Computed values

crystal & symmetry & system & theory & remark & result \\
\hline
Co1 Mo5 Ta6 & Immm & (0 0 1)-oriented surface, 13.5 Å film & EAM (force field) & - & surface formation energy 2.22 J m-2 \\
Mn2 Nb1 Zr1 & P4/mmm & - & DFT-LDA & doubtful: it includes the strain energy of another functional's geometry & formation energy per atom -0.09 eV per atom \\